{"formula": "SrCaGe", "sg": "F-43m", "xc": "PBEsol+D3(BJ)", "electron effective mass m* [m₀]": 0.15}
{"formula": "ordered W0.5Mo0.5STe", "sg": "P-3m1, No. 164", "case": "Br at the Te position (site 2 of 2), x_Br = 6.25%", "xc": "HSE06", "remark": "doubtful", "total spin moment ms of the cell [Bohr magnetons]": 0.500, "highest spin moment of any atom [Bohr magnetons]": 0.134}
{"formula": "NaAlF4", "sg": "Cmcm, No. 63", "case": "(110) surface, t_film = 7.1 Å", "xc": "vdW-DF-cx", "electron affinity χ [eV]": 1.6}
{"formula": "TiIrCoGe", "sg": "I-4m2, No. 119", "xc": "PBEsol", "V/N [Å^3/atom]": 13}
{"formula": "CaAg2Zn2", "sg": "I4/mmm, No. 139", "case": "(100) surface, t_film = 8.3 Å", "xc": "LDA", "remark": "doubtful: it includes the strain energy of another functional's geometry", "specific surface energy [J/m²]": 1.0}
{"formula": "ScIrGa", "sg": "Pnma, No. 62", "case": "(001) surface, t_film = 15.0 Å", "xc": "rMS-RPBEl", "remark": "doubtful: it includes the strain energy of another functional's geometry", "specific surface energy [J/m²]": 1.9}
{"formula": "Ag3Sn", "case": "(0001)-cut slab, approximately 7 Å thick, with In on the outermost Sn sites", "xc": "PBEsol", "average distance from each atom to its closest neighbor [Å]": 2.917, "height difference Δz between the highest and lowest atoms [Å]": 4.843, "distance from a substituted site to the nearest host atom in the film [Å]": 2.966}
{"formula": "Mg3Se2Te", "sg": "Cc, No. 9", "case": "Sb at the Te position, 1 of 8 replaced", "xc": "r2SCAN", "substitution energy E_sub [eV]": 2.5}